Compound & Symmetry & System & Functional & Remark & Result \\
\hline
ZrSn4S7Se3 & P3m1, trigonal & P_{Se} center (site 1 of 3), 1-in-9 replacement & SevenNet-0+D3(BJ) (machine-learned potential) & - & substitution energy E_sub 0.9 eV \\
CuHg2BSe4 & I-4, tetragonal & Al_{B} center, 1-in-5 replacement & DFT-PBEsol & - & substitution energy E_sub -1.8 eV \\
Ga6AlP5As2 & Cm, monoclinic & V_{P}^0 center (site 5 of 5), 42-site supercell, all Δμ = 0 relative to the elemental phases & DFT (r2SCAN) & - & E_form 4.3 eV \\
MgBe2N2 & P-3m1, trigonal & (10-11) surface plane, slab thickness = 13.6 Å & HISS & - & E_vac − E_CBM 0.9 eV \\
Ba2CaRuO6 & Fm-3m, cubic & (110) surface plane, slab thickness = 5.9 Å & vdW-DF2 & not the ground state & maximum atom-resolved spin moment 1.161 μB \\
CdIn4P4S & R3m & Al substituting for In (site 4 of 4), 1 in 16 & r²SCAN+D3(BJ)-ATM & - & substitution energy E_sub -0.6 eV \\
stibnite Sb2S3 & Pnma, orthorhombic & Sb-site vanadium (3-fold site), 1-in-16 replacement & r²SCAN+rVV10 & - & substitution energy E_sub -1.2 eV \\
MgZrRh & P4/nmm & Ag substituting for Mg, 1 in 18 & DFT (r2SCAN) & - & unit-cell edge length a 3.269 angstrom; c 10.17 angstrom; average distance from the dopant site to its 14 nearest neighbors 3.054 angstrom; ΔV_atom/V_atom -0.364 % \\
IrSb2 & P2_1/c, monoclinic & (010) surface plane, slab thickness = 13.1 Å & DFT (LDA) & doubtful: it includes the strain energy of another functional's geometry & E_surf 1.5 J/m^2 \\
BaPd4Ge4 & I4/m, tetragonal & (101) surface plane, slab thickness = 8.3 Å & MS-PBEl & - & work function Φ 2.9 eV \\
WRhCo2 & Amm2, orthorhombic & W_{Rh}^0 center, supercell of 32 atoms & hybrid DFT (HSE06) & - & DOS near E_F (about ±0.4 eV) 0.398 states/eV per atom; spin polarization near the Fermi level 5.00 %; total spin magnetic moment of the cell 19.32 μB; maximum atom-resolved spin moment 1.835 μB \\
NbW4S10 & Cm & - & r²SCAN+D3(BJ) & - & unit-cell edge length a 12.30 angstrom; lattice constant b 3.209 angstrom; c 14.33 angstrom \\